DFT results

* InLa$_2$Si (#123), with the lattice vectors of La$_2$InGa: WC N(E) within ~0.2 eV of E$_F$ 1.058 states/eV per atom
* Zn$_2$CuMgSe$_4$ (#121): r²SCAN+SOC (remark: doubtful: the average over energy may be far from the value at the Fermi level itself, and can even change the other way) N(E) within ~0.2 eV of E$_F$ 0.651 states/eV per atom